Zn₃Al (C2/m, monoclinic) by DFT-r2SCAN -> unscreened plasma energy of free electrons 10.79 eV, least unscreened plasma energy over polarisations 10.11 eV, lowest plasmon 13.34 eV, plasmonic quality −ε1/ε2 at 633 nm 3.2, sunlight absorbed by an opaque piece 12 %, daylight through a 10 nm film 20 %
Ga3Cm(BO3)4 (R32) by DFT-r2SCAN -> mean Bader basin volume (Ga) 6.9 Å³, mean Bader basin volume (Cm) 16.7 Å³, mean Bader basin volume (B) 1.4 Å³, mean Bader basin volume (O) 12.7 Å³